Simulation summary

| Formula | Symmetry | System | Theory | Result |
|---|---|---|---|---|
| monoclinic NaGaAs | C2/m | (001) biaxial strain, ε = -2% | B3LYP | lowest optical phonon at the zone centre (negative if imaginary) 82.18 cm⁻¹ |
| tetragonal MgHg4STe4 | I-4m2 | +1.5% (001) biaxial strain, out-of-plane dimension fixed | N12 | lowest optical phonon at the zone centre (negative if imaginary) 11.36 cm⁻¹ |
| tetragonal CsKH2I4 | I422 | pressurized to 1.5 GPa | DFT-HSE06 | lowest optical phonon at the zone centre (negative if imaginary) 17.03 cm⁻¹ |
| Y2AuGe | Amm2 | on the lattice of Y2PdGe | PET-OMat-S (machine-learned potential) | lowest optical phonon at the zone centre (negative if imaginary) 78.82 cm⁻¹ |
| trigonal Cd3Hg3Se5Te | P3m1 | (10-10) biaxial strain, ε = -1% | Stillinger-Weber (force field) | lowest optical phonon at the zone centre (negative if imaginary) 24.83 cm⁻¹ |
| monoclinic Ca2AuGa3 | Cm | uniaxial strain ε = -2.4% along [001] | DFT-PBEsol | lowest optical phonon at the zone centre (negative if imaginary) 77.26 cm⁻¹ |
| A15 Mo3Ir | - | uniaxial strain ε = -2% along [111] | DFT-PBEsol | lowest optical phonon at the zone centre (negative if imaginary) 88.51 cm⁻¹ |
| orthorhombic La2InSn3Al4 | Amm2 | in the unit cell of La2InGa3Al4 | DFT-PBEsol | lowest optical phonon at the zone centre (negative if imaginary) -27.20 cm⁻¹ |
| beta-ZrSi | - | - | MACE-MPA-0 (machine-learned potential) | lowest optical phonon at the zone centre (negative if imaginary) 130.7 cm⁻¹ |
| tetragonal HfPd2Si2 | I4/mmm | - | DFT-PBEsol | lowest optical phonon at the zone centre (negative if imaginary) 52.21 cm⁻¹ |
| monoclinic BaCoS2O8 | C2/m | - | PET-OMat-S (machine-learned potential) | lowest optical phonon at the zone centre (negative if imaginary) 46.29 cm⁻¹ |
| B19 NbPt | - | +3.6% shear, axes [010] and [001] | DFT-HSE06 | lowest optical phonon at the zone centre (negative if imaginary) 70.39 cm⁻¹ |
| Pb4S3Te | R3m | - | PET-OMAD-S (machine-learned potential) | lowest optical phonon at the zone centre (negative if imaginary) 20.46 cm⁻¹ |
| Heusler Co2MnGa | Fm-3m | +4.5% uniaxial strain along [111], other dimensions held | DFT-PBEsol | lowest optical phonon at the zone centre (negative if imaginary) 195.4 cm⁻¹ |
| tetragonal TaTe4 | P4/mcc | +1.12% shear, axes [110] and [001] | DFT-PBEsol | lowest optical phonon at the zone centre (negative if imaginary) 46.69 cm⁻¹ |
| cubic Cu2O | Pn-3m | +3% shear, axes [110] and [001] | rigid-ion Morse (force field) | lowest optical phonon at the zone centre (negative if imaginary) -37.69 cm⁻¹ |
| rhombohedral GaAl4Sb3As2 | R3m | - | SevenNet-0 (machine-learned potential) | lowest optical phonon at the zone centre (negative if imaginary) 35.32 cm⁻¹ |
| orthorhombic KNa2ZnH5 | Immm | (001) biaxial strain, ε = -1.5% | r2SCAN+D3(BJ)-ATM | lowest optical phonon at the zone centre (negative if imaginary) 87.99 cm⁻¹; mean electronic relative permittivity 3.848; long-wavelength refractive index (mean over directions) 1.962 |
| monoclinic CsHS | P2_1/m | (010) biaxial strain, ε = +0.5% | DFT-r2SCAN | lowest optical phonon at the zone centre (negative if imaginary) 22.29 cm⁻¹; mean electronic relative permittivity 2.680; long-wavelength refractive index (mean over directions) 1.637 |
| B19 TiPt | Pmma | -1% biaxial strain in the (001) plane | DFT-r2SCAN | lowest optical phonon at the zone centre (negative if imaginary) 71.57 cm⁻¹ |
| ZrIr2 | Cmmm | on the lattice of TiIr2 | DFT-r2SCAN | lowest optical phonon at the zone centre (negative if imaginary) 113.4 cm⁻¹ |
| CdZnSeTe | I212121 | at 8 GPa | DFT-HSE06 | lowest optical phonon at the zone centre (negative if imaginary) 28.03 cm⁻¹ |
| tetragonal MgCdPt2In2 | P-4m2 | (001) biaxial strain, ε = -2% | PET-OMAD-S (machine-learned potential) | lowest optical phonon at the zone centre (negative if imaginary) 69.19 cm⁻¹ |
| KZnSb | F-43m | - | PET-OMat-S (machine-learned potential) | lowest optical phonon at the zone centre (negative if imaginary) 111.0 cm⁻¹ |